First-principles data

At the PET-OMat-S (machine-learned potential) level, SnGe2SiSe7S (space group P1, No. 1) shows a bulk modulus of 14 GPa.